DFT results

Within AM05, NbRu₂CoAl₂ (space group No. 51) is found to have a N(E) within ~0.4 eV of E_F of 0.391 states/eV per atom and a largest single-site spin moment (m_max) of 0.000 μ_B.

Within r2SCAN meta-GGA, Ti₂Nb₄Mo₈AlAg (space group No. 12) ([100] axis strained uniaxially by -1.6%) is found to have a first-shell Al bond distance (max.) of 2.785 Å and an average strain perpendicular to the loading direction of 0.537 %.